| formula | symmetry | case | theory | energy measured from that of the R3 ordering with an unlike-pair fraction of 25% [meV/atom] |
|---|---|---|---|---|
| InGaAl₂O₆ | No. 146 | R3-ordered, unlike-pair fraction 62% | r2SCAN | 9.161 |